[r²SCAN] orthorhombic AgCrSnSe2S2 (Imm2): mean Cr spin moment together with the spin it induces in its surroundings = 3 Bohr magnetons